[optB86b-vdW on r2SCAN geometries] zirconium nitride (ZrN) (Fm3̄m, no. 225), Pd impurity, rich limits from the elemental reference phases or the onset of spontaneous vacancy formation, neglecting secondary compound phases (remark: the same calculation in r2SCAN missed its lab check): activation energy for N-vacancy-mediated diffusion at equilibrium under Zr-rich conditions, referenced to the most stable site = 3.38 eV, activation energy for N-vacancy-mediated diffusion at equilibrium under N-rich conditions, referenced to the most stable site = 10.14 eV